Simulation summary

Crystal & Symmetry & Functional & Remark & Magnetic moment [μB/atom] \\
\hline
DyScSb & P4/nmm & r2SCAN & 4f moments left out; the magnetic order is undecided & 0.1 \\
tetragonal HfO₂ & - & HSE06 & - & 0.0 \\
ZnInAlO₄ & Cmcm & HSE06 & - & 0.0 \\
Ta₂Cr₃Al & R3̄m & r2SCAN & - & 0.0 \\
Ag₂ZnSiSe₄ & Pc & r2SCAN & - & 0.0 \\
TlNbSe₂ & P6̄m2 & r2SCAN & - & 0.0 \\
Rb₂MgGeTe₄ & I4̄2m & r2SCAN+rVV10 & - & 0.0 \\
Sc₄GaS₃ & R3̄m & r2SCAN & - & 0.0 \\
BaHf(PO4)2 & C2/m & HSE06 & - & 0.0 \\
Sr₆SnO₈ & Fm3̄m & HSE06 & - & 0.0 \\
SrBe₃O₄ & P6̄2c & r2SCANh & - & 0.0 \\
Zr4Zn2O & C2/m & r2SCAN & - & 0.0 \\
KLuO2 & R-3m & HSE06 & - & 0.0 \\
Sc3Be2Si4 & C2/m & r2SCAN & - & 0.0 \\
ScCoRu & Imma & PBEsol & - & 0.0 \\
antiperovskite Mg₃AsN & - & HSE06 & - & 0.0 \\